Computed values

crystal  symmetry  case  method  remark  result
rupture of the Si–N linkage of Si(NH₂)F₂-NHSiH₃, a molecular model of silicon nitride, by F⁻ together with NH₄⁺ in aqueous medium  -  3 additional explicit water molecules, 1 M preassociated etchant, alternative associative pathway, not the lowest path found  r2SCAN-D4/SMD//B3LYP-D4  this method missed its lab check; the vibrations don't confirm a saddle; ωB97M-V's Si-N barriers are far below those from measured etch rates  activation free energy at 25 °C (largest rise from the reactants or any earlier minimum) 26.3 kJ/mol
fluorinated β-Ga₂O₃ (010) surface with an F coverage of 11.6 nm⁻²  -  ligand transfer F* + TiBr4 → Br* + TiFBr3, which hands Br to a top Ga atom (originally bonded to 3 F and 2 O), 1.37 nm² slab cell  transition-state theory on HSE06-D3(BJ)//r2SCAN+rVV10  r2SCAN+rVV10 missed its lab check on barriers; a higher saddle may lie on the way; the products lie above the transition state; the surface is metastable, as it has a lower form  base-10 logarithm of the forward rate constant in s⁻¹ at 150 °C, with the adsorbed state as the initial state 7.0; base-10 logarithm of the forward rate constant in s⁻¹ at 250 °C, with the adsorbed state as the initial state 8.1; base-10 logarithm of the forward rate constant in s⁻¹ at 350 °C, with the adsorbed state as the initial state 8.8
(101)-oriented alpha-cristobalite SiO₂ with 4.9 Q3 Si-OH surface sites per nm²  -  band of the Hf-O stretch of O bonded to Hf and O (mixed with the bend of OH bonded to Hf and Si; 2 modes per cell) at the reacting site after the step O-HfCl3* + H2O2 → O-HfCl2(OOH)* + HCl (earlier: HfCl4 binds at O-H and loses Cl as HCl), 1.6 nm² per periodic cell  HSE06-D3(BJ)  such values missed their lab check in r2SCAN+rVV10; the product may have lower forms; less sure, as it couples to atoms that were held  intensity-weighted mean harmonic frequency 502 1/cm
zircon-type O₄SiZr  -  sodium replacing silicon (NaSi)  DD-RSH-CAM  this charge state isn't settled  dNN(Na–O) at q = -3 1.97 Å; Na off-site displacement, q = -3 0.01 Å
homogeneous gas-phase protolytic reaction between WCl₅F and HF producing WCl₄F₂ and HCl  -  -  PBE0-D3(BJ)//ωB97X-D3(BJ)  the same calculation in ωB97M-V missed its lab check on transition metals' reaction enthalpies  enthalpy of reaction at 298 K -26.4 kJ/mol
dissociation of adsorbed Al(N(CH₃)₂)(cyclopentadienyl) into adsorbed Al(N(CH₃)₂) and adsorbed cyclopentadienyl on the Al-terminated (100) surface of NiAl  -  -  harmonic transition-state theory on r2SCAN+rVV10//rev-vdW-DF2  the same calculation in rev-vdW-DF2 missed its lab check on barriers; the saddle is mainly another motion than the bond's breaking  log10 of the reverse rate constant in s⁻¹ at 300 °C, per site at unit coverages -0.6
AlN  -  scandium–oxygen defect pair (ScAl–ON), charge 0, spin 1/2, about C1 symmetry, nucleus: Al with 4 N at 1.87 to 1.90 Å, 5.28 Å from the atom with the most spin  HSE06 hybrid DFT  -  ²⁷Al quadrupolar coupling constant 2.00 MHz; EFG asymmetry parameter η 0.17; Voronoi spin population of the atom 0.010 electrons; Ns↑ − Ns↓ in the atom's PAW sphere 0.003 electrons; site-projected net spin of p character (PAW sphere) 0.003 electrons; Nd↑ − Nd↓ in the atom's PAW sphere 0.001 electrons
transition state of the gas-phase reaction MoH2Cp2 + SiH(NH2)3 → MoH3Cp + Si(NH2)3(cyclo[CHCHCHCHCH])  -  triplet path; second reactant: a molecular model of a hydride on nitride; surface modeled: silicon nitride  ωB97X-D3(BJ)  another of the model's groups binds in the highest saddle, which may lie too low  d(Mo–C) of the breaking bond 2.35 Å; MBO(Mo–C) for the breaking bond 1.19; d(Si–H) of the breaking bond 1.60 Å; MBO(Si–H) for the breaking bond 0.47; r_Mo–H (forming bond) 1.77 Å; Mayer bond index for the forming Mo-H bond 0.47
aqueous conversion of [WO(C2HO4)(C2O4)2(H2O)]⁻ (pentagonal bipyramidal, singlet, ligand bound by 5 carboxyl O, protonated at carboxyl O) to [WO2(C2HO4)(C2H2O4)(C2O4)]⁻ (octahedral, singlet, ligand bound by 4 carboxyl O, protonated at carboxyl O ×3)  -  balanced by liquid water; ligand, in any protonation state: oxalate  LC-ωPBE-D3(BJ)/SMD//B3LYP-D4 with no outer waters  not checked against measurements  standard Gibbs free energy change at 25 °C -5.6 kJ/mol
amorphous InGaZnO₄ surface with 6.9 OH groups per nm²  -  band of the antisymmetric Mo-O stretch of O bonded to Mo (one mode per cell) at the reacting site before the step O-MoO2Cl* + H2O → O-MoO2(OH)* + HCl (earlier: MoO2Cl2 binds at O-H and loses Cl as HCl), 1.2 nm² per periodic cell  r2SCAN+rVV10  such values missed their lab check in r2SCAN+rVV10; one small patch, and a learned potential made the glass  vibrational frequency in the harmonic approximation 936 1/cm; harmonic vibrational frequency upon H-to-D isotopic substitution 933 1/cm
(001) face of bare monoclinic HfO₂  -  ordered monolayer of the carboxylic acid C7H5F9O2 (R-COOH → RCOO* + H*, R = 1H,1H,2H,2H-perfluorohexyl, H* on a surface anion)  r2SCAN+rVV10 on rev-vdW-DF2 geometries  this kind of calculation missed its lab check; at one density or more, includes a rearrangement of the surface  most favourable monolayer density in terms of energy per molecule (of 1.9, 2.53 and 3.79) 1.90 molecules/nm²
amorphous form of In₂O₃  -  H atom (of a hydroxyl; nearest O at 1.028 and 1.49 Å; its O has In at 2.16 Å (which has 6 O), In at 2.28 Å (5 O), In at 2.40 Å (6 O)) at interstitial H (charge -1; as a hydroxyl; nearest metals In at 2.3 Å, In at 2.7 Å, In at 2.7 Å, In at 2.8 Å and In at 3.1 Å)  HSE06 on r2SCAN geometries  such values missed their lab check, which had only other elements; a learned potential made the glass; it may ionize in a larger cell; metals trap two of the electrons, and in HSE06 such forms are almost never as stable as charge +1; includes a lasting rearrangement of the glass  C_Q (e²qQ/h) of ²H 0.140 MHz; EFG asymmetry parameter η 0.13
(0001)-oriented β-Si₃N₄ with 6.0 F per nm² and 6.0 NH per nm²  -  Al atom (bonded to 2 C and Cl, and to F of the surface) of intact adsorbed AlMe2Cl, adsorbed at an areal density of 0.67/nm²  PBEsol ΔSCF on r2SCAN+rVV10 geometries  its lab check passed, but had no case like this; its calibration, in a metal, may not carry over  Al 2p3/2 BE (vs. E_vac of the adsorbate-free surface, one-point calibration to experiment) 78.94 eV
gas-phase ion-pair formation e⁻ + CoF(iPr-amd) → Co(iPr-amd)⁺ + F⁻ + e⁻  -  iPr-amd: N,N'-diisopropylacetamidinato  ωB97M-V//ωB97X-D3(BJ)  not checked against measurements  reaction threshold energy from thermochemistry at 0 K 8.14 eV
amorphous oxide with a metal composition of In:Ga:Zn = 2:3:1  -  Ga atom (bonded to 5 O; 2.50 Å from the defect) at interstitial H (charge +1; as a hydroxyl; nearest metals Ga at 2.4 Å, Ga at 2.5 Å, Ga at 2.6 Å, In at 2.8 Å and Zn at 2.8 Å)  r2SCAN meta-GGA  not checked against measurements; a learned potential made the glass; without the cell's charged background, about 0.2 eV higher per unit of positive charge; with the core hole its sign may differ  initial-state contribution to the Ga 1s binding energy shift from the average over Ga atoms in the defect-free film 0.16 eV; initial-state contribution to the Ga 1s binding energy shift, referenced to the same atom with no defect present 0.04 eV
wurtzite GaN doped with Ca on 18.8% of cation sites and charge-compensated by vacancies on 6.25% of the N sites  -  σ = 0, single SQS configuration, Ga₃₉Ca₉N₄₅  DFT-LDA  not checked against measurements; the gap is narrow, which makes responses unsure  static relative permittivity εr normal to c at constant strain 11.71; ε33^S (static) 13.09
second transition state for aqueous OH⁻ cleaving the Si-Si bond of the Si model cluster Si(SiH₃)F₂-SiH₃  -  6 further explicit waters, etchant at 1 mol/L, associative path; at this point: Si-Si breaks  B3LYP-D4/C-PCM  the vibrations don't confirm a saddle  length of the Si–Si bond to the leaving group 3.242 Å; imaginary frequency magnitude 25 1/cm
gas-phase dissociative electron attachment e⁻ + PhCF3 → Ph + CF3⁻  -  parent molecule: trifluoromethylbenzene  CCSD(T)//ωB97X-D3(BJ)  not checked against measurements  reaction threshold energy from thermochemistry at 0 K 2.99 eV
wurtzite GaN co-doped with Be (4.17% of cation sites) and Ge (4.17% of cation sites)  -  zero stress, single Ga₄₄Be₂Ge₂N₄₈ SQS, lowest-energy unconstrained switching path found, 48 f.u. reversed  r2SCAN meta-GGA  not checked against measurements  transition-state energy for polarization switching, relative to the initial polar state 112.7 meV per formula unit
the reaction Rh(Me-amd)(CO)2(g) + 2 H2O(g) → Rh(s) + CH3NC(CH3)NCH2(g) + 2 CO2(g) + 5/2 H2(g)  -  Me-amd: N,N'-dimethylacetamidinate  RPBE//rev-vdW-DF2  this method missed its lab check, putting depositions too far uphill  reaction energy (electronic) 1.01 eV; free energy of reaction, ΔGr, at 200 °C and a partial pressure of 1 bar for each gas -0.76 eV; free energy of reaction, ΔGr, at 300 °C and a partial pressure of 1 bar for each gas -1.02 eV; free energy of reaction, ΔGr, at 400 °C and a partial pressure of 1 bar for each gas -1.29 eV
Aurivillius-phase Bi₂O₉SrTa₂  Cmc2₁  beryllium replacing bismuth (BeBi), using elemental reference phases for the atomic chemical potentials  HSE06 hybrid DFT  not checked against measurements  formation energy (EF = Eg/2) -1.38 eV; favored charge state for the Fermi level at the gap center -1 e; charge-state +3 formation energy (EF at the VB maximum) -4.30 eV; charge-state -1 formation energy (EF at the VB maximum) 0.50 eV
AlAs  F-43m  Mg_Al substitutional defect at a 30° Shockley partial with Al core, Burgers vector 1/6⟨112⟩, line along ⟨110⟩, glide plane (111), core structure: glide set, with its core atoms paired along the line, one defect per 16.1 Å of line  r2SCAN meta-GGA  not checked against measurements; includes the potential of a charged line, which depends on the cell  +1/-1 charge-state transition energy at the dislocation core, referenced to the bulk valence band edge 1.09 eV
amorphous In-Ga-O with In:Ga = 3:1  -  In atom (neighbours O at 2.07, 2.09, 2.11 and 2.12 Å; nearest metal In at 3.11 Å; 2.48 Å from the defect) at an O vacancy (charge +2; the missing O was bonded to 3 In; nearest metals In at 2.5 Å, In at 2.6 Å, In at 2.9 Å, Ga at 3.1 Å and In at 3.2 Å)  HSE06 on r2SCAN geometries  such values missed their lab check, which had only other elements; a learned potential made the glass; includes a lasting rearrangement of the glass  ¹¹⁵In NMR quadrupolar coupling parameter C_Q -256 MHz; EFG asymmetry parameter η 0.73
CuCl₂ (bulk)  C2/m  etch reaction CuCl2(s) + NH3(g) → CuCl(NH2)(g) + HCl(g)  RPBE//r2SCAN+rVV10  only r2SCAN+rVV10 has a lab check's verdict  overall reaction energy per atom removed 1.00 eV